Computed values

tetragonal PbSnSeTe (P4/mmm) (-3% biaxial strain in the (001) plane) was studied in vdW-DF2, where its energy relative to the unstrained structure equals 21.17 meV per atom and its ⟨σ_∥⟩ (tension positive) equals -3.428 GPa.

orthorhombic Ni3Cu3Sn2 (Pmm2) (+4.5% shear strain between [010] and [001]) was studied in PET-OMAD-S (machine-learned potential), where its energy relative to the unstrained structure equals 3.279 meV per atom and its shearing stress (τ) equals 1.995 GPa.

Within PBEsol, orthorhombic Cd3Hg3Zn2Se8 (Cmm2) (+2.4% biaxial strain in the (001) plane, other dimensions held) (remark: doubtful) is found to have an energy relative to the unstrained structure of 10.27 meV per atom.

Within PBE, AgP2 (P21/c) (+1.5% shear strain between [001] and [010]) is found to have an energy relative to the unstrained structure of 0.652 meV per atom and a shearing stress (τ) of 0.721 GPa.

Within PET-OMat-S (machine-learned potential), orthorhombic LiCr3O8 (Pnnm) (-1% uniaxial strain along [001]) (remark: not the ground state) is found to have an energy relative to the unstrained structure of 0.563 meV per atom and a uniaxial stress σ (positive in tension) of -1.440 GPa.

tetragonal RuIn3 (P4_2/mnm) (+3% uniaxial strain along [001]) was studied in PET-OMAD-S (machine-learned potential), where its energy relative to the unstrained structure equals 4.612 meV per atom and its uniaxial stress σ (positive in tension) equals 2.253 GPa.

Within PET-OMat-S (machine-learned potential), tetragonal Ba2Mn2Sb3Bi (I4mm) (-3% biaxial strain in the (001) plane) is found to have an energy relative to the unstrained structure of 9.660 meV per atom and a ⟨σ_∥⟩ (tension positive) of -1.623 GPa.

NaZnAs (P4/nmm) (+2.25% biaxial strain in the (001) plane) was studied in PBEsol, where its energy relative to the unstrained structure equals 5.415 meV per atom and its ⟨σ_∥⟩ (tension positive) equals 2.008 GPa.

monoclinic HfTi3O8 (P2/m) (+2.4% biaxial strain in the (001) plane, other dimensions held) was studied in PBE, where its energy relative to the unstrained structure equals 18.89 meV per atom and its ⟨σ_∥⟩ (tension positive) equals 11.00 GPa.

tetragonal Sr2TiSnO6 (P4/mmm) (+1% uniaxial strain along [100], other dimensions held) was studied in rigid-ion Morse (force field), where its energy relative to the unstrained structure equals 1.162 meV per atom and its uniaxial stress σ (positive in tension) equals 2.877 GPa.

Within PBEsol, β′-AgZn (Pm-3m) (+1.5% uniaxial strain along [110]) (remark: doubtful: the k-mesh, or the interpolation on it, may be too coarse) is found to have an energy relative to the unstrained structure of -1.542 meV per atom and a uniaxial stress σ (positive in tension) of 0.000 GPa.

trigonal Hf2SSe3 (P3m1) (-1.5% biaxial strain in the (0001) plane) was studied in LDA, where its energy relative to the unstrained structure equals 4.532 meV per atom and its ⟨σ_∥⟩ (tension positive) equals -2.046 GPa.

Within PBEsol+D3, beta-Sn3N4 (+1% biaxial strain in the (0001) plane) is found to have an energy relative to the unstrained structure of 2.167 meV per atom and a ⟨σ_∥⟩ (tension positive) of 2.038 GPa.

Within EAM (force field), orthorhombic WMo (Ama2) (+0.8% biaxial strain in the (010) plane) is found to have an energy relative to the unstrained structure of 2.993 meV per atom and a ⟨σ_∥⟩ (tension positive) of 3.624 GPa.

Within PET-MAD-S 1.6 (machine-learned potential), orthorhombic Co3NiSi8 (Cmmm) (-1.6% biaxial strain in the (001) plane) is found to have an energy relative to the unstrained structure of 6.537 meV per atom and a ⟨σ_∥⟩ (tension positive) of -5.461 GPa.

orthorhombic Pb2ZrTiO6 (Pmm2) (+0.8% biaxial strain in the (001) plane) was studied in SevenNet-l3i5+D3(BJ) (machine-learned potential), where its energy relative to the unstrained structure equals -0.590 meV per atom and its ⟨σ_∥⟩ (tension positive) equals 0.387 GPa.

Within PET-MAD-S 1.6 (machine-learned potential), monoclinic WMo3N4 (C2/m) (+1.2% biaxial strain in the (100) plane) is found to have an energy relative to the unstrained structure of 4.029 meV per atom and a ⟨σ_∥⟩ (tension positive) of 5.461 GPa.

rhombohedral Zr2Rh2BiSb (R3m) (+1.5% uniaxial strain along [0001]) was studied in MACE-MPA-0 (machine-learned potential), where its energy relative to the unstrained structure equals 2.536 meV per atom and its uniaxial stress σ (positive in tension) equals 2.505 GPa.

Within PET-OMat-S (machine-learned potential), monoclinic CdZn2O3 (Cm) (+3.6% biaxial strain in the (001) plane) is found to have an energy relative to the unstrained structure of 19.00 meV per atom and a ⟨σ_∥⟩ (tension positive) of 5.941 GPa.

Within PBE, monoclinic Zn2SnGeN4 (Pc) (+1.5% uniaxial strain along [001], other dimensions held) is found to have an energy relative to the unstrained structure of 2.132 meV per atom and a uniaxial stress σ (positive in tension) of 3.714 GPa.

monoclinic CuAl3 (C2/m) (+2.4% uniaxial strain along [100], other dimensions held) was studied in EAM (force field), where its energy relative to the unstrained structure equals 5.951 meV per atom and its uniaxial stress σ (positive in tension) equals 5.472 GPa.

Within PBE, a 2D form of WS2 (+1% uniaxial strain along a shortest lattice vector, other dimensions held) is found to have an energy relative to the unstrained structure of 1.290 meV per atom and an in-plane uniaxial stress (+ tensile, − compressive) of 1.385 N/m.

tetragonal Al2PAs (P-4m2) (+3% shear strain between [100] and [001]) was studied in PBE, where its energy relative to the unstrained structure equals 3.464 meV per atom and its shearing stress (τ) equals 1.671 GPa.

orthorhombic Sc2InAlN4 (Pmmm) (+1.5% biaxial strain in the (001) plane) was studied in PET-OMat-S (machine-learned potential), where its energy relative to the unstrained structure equals 6.417 meV per atom and its ⟨σ_∥⟩ (tension positive) equals 6.005 GPa.